formula; system; method; remark; minimum Ru–Ru nearest-neighbour separation [Å]; shortest Ru–Ta nearest-neighbor distance [Å]; shortest Ru–C nearest-neighbor distance [Å]; minimum Ta–Ta nearest-neighbour separation [Å]; shortest Ta–C nearest-neighbor distance [Å]; minimum C–C nearest-neighbour separation [Å]
amorphous Ru24Ta36C40; melt-quenched; DFT-PBEsol; "some light atoms bonded to each other; one sample is partly crystalline; a learned potential made the glass"; 2.48; 2.45; 1.91; 2.73; 2.04; 1.41